First-principles data

crystal  system  functional  remark  electric quadrupole interaction constant C_Q(⁶⁷Zn) [MHz]
amorphous phase of InGaZnO<sub>4</sub> (3 K/ps quench)  Zn atom (bonded to 4 O; 3.47 Å from the defect) at interstitial H (charge +1; as a hydroxyl; nearest metals Zn at 2.4 Å, Zn at 2.4 Å, In at 2.6 Å, Zn at 2.7 Å and In at 2.9 Å)  LAK on r2SCAN geometries  such values missed their lab check; a learned potential made the glass  -17.1